* N at the symmetric tilt GB in hcp Ru with boundary plane (101̄3) and tilt axis [12̄10], solute coverage of 1.5 nm⁻²: PBEsol (remark: the same calculation in r2SCAN missed its lab check) segregation energy from its most stable site in bulk Ru (negative if bound) (most stable site) -1.34 eV